DFT results

Crystal & Case & Theory & Remark & E$_{B}$(Mo 3d5/2) (E$_{F}$ = 0, calibrated to one experimental line) [eV] & ΔE$_{B}$(Mo 3d5/2) relative to the substrate line [eV] & Mo 3d5/2 XPS shift due to initial-state effects, measured from the substrate's own peak [eV] & Mo 3d5/2 final-state shift vs. the substrate line [eV] \\
\hline
(110) surface of molybdenum with a 2×1 superstructure of oxygen in threefold hollows at half-monolayer coverage & surface Mo atom (bonded to O and 10 Mo, and to O of the adsorbate; 1.1 Å below the adsorbate-free surface's top heavy atom) beside reacted 2,2,6,6-tetramethyl-3,5-heptanedione (enol) (split into C11H19O2 (on Mo) and H (on O)), adsorption density 0.55 nm⁻² & r2SCAN ΔSCF on r2SCAN+rVV10 geometries & its lab check passed, but had no case like this; other products may be lower & 228.12 & 0.23 & 0.39 & -0.16 \\